DFT results

Crystal	Functional	Energy from the start [eV]
Si: the Si(001) surface with 2 P and 2 H added, structure b5d3bf	PBEsol	-2.89